First-principles data

According to GGA-PBEsol, LaSc2Ni (P4/mmm) (remark: without LO-TO splitting) has an ω_max(Γ) of 236 1/cm.
At the EAM (force field) level, FeCo3Pt (P21/m, monoclinic) (remark: without LO-TO splitting) shows an ω_max(Γ) of 287 1/cm.
According to MACE-MPA-0 (machine-learned potential), Ag3Al4 (R-3m, rhombohedral) (remark: without LO-TO splitting) has an ω_max(Γ) of 274 1/cm.
According to GGA-PBEsol, TiCo2Al (Imm2, orthorhombic) (remark: without LO-TO splitting) has an ω_max(Γ) of 395 1/cm.
According to PET-OMat-S (machine-learned potential), SrGa2Si2 (P-3m1, trigonal) (remark: without LO-TO splitting) has an ω_max(Γ) of 275 1/cm.
At the PET-OMat-S (machine-learned potential) level, LaCuNiGe2 (I-4m2) (remark: without LO-TO splitting) shows an ω_max(Γ) of 224 1/cm.
According to GGA-PBEsol, Ti4SbN2S (P-6m2, hexagonal) (remark: without LO-TO splitting) has an ω_max(Γ) of 585 1/cm.
According to MACE-MPA-0 (machine-learned potential), Ca6Sn2O (P-3m1, trigonal) (remark: without LO-TO splitting) has an ω_max(Γ) of 263 1/cm.